Computed values

Calculations on Al1 Ga1 O6 Sc2 [P-6m2] with DFT-PBEsol yield a single-crystal elastic constant C13 of 139.2 GPa, a single-crystal elastic constant C33 of 293.2 GPa, a single-crystal elastic constant C44 of 115.3 GPa, a ν_VRH of 0.298, a longitudinal sound velocity vl (polycrystalline) of 8.547 km/s and a shear sound speed (polycrystalline) of 4.584 km/s.
Calculations on Ga2 Li1 Pd1 [Fm-3m] (biaxially strained by +0.8% in the (001) plane) with DFT-r2SCAN (remark: without LO-TO splitting) yield a highest phonon wavenumber at q = 0 (without LO–TO splitting) of 355 cm^-1.
Calculations on Al4 Ga1 Sb5 [Cm] (+2.4% biaxial (100) strain at constant perpendicular cell length) with DFT (LDA) yield a hole effective mass (harmonic mean over directions) of 0.083 m_e.
With EAM (force field), we obtain for Co1 Cu1 Ni1 [Cm] a mean atomic volume of 11.3 A^3/atom.
With SevenNet-0 (machine-learned potential), we obtain for Co3 Ru1 Si4 [R3] (uniaxial [1-100] strain of -0.5%) a mean atomic volume of 11.4 A^3/atom.
With WC, we obtain for Mo1 Si4 Ti2 W1 [Pm] (biaxially strained by +2% in the (001) plane) a density of states within about 0.2 eV of the Fermi energy of 0.464 states/eV per atom.
Calculations on Cu4 Nb1 Ti1 [F-43m] (biaxially strained by +1% in the (001) plane) with SevenNet-0 (machine-learned potential) yield a mean atomic volume of 13.5 A^3/atom.
Calculations on hafnium monosilicide [Cmmm] with optB88-vdW yield a density of states within about 0.2 eV of the Fermi energy of 0.448 states/eV per atom and a Fermi-surface average of vF of 5.122 10⁵ m/s.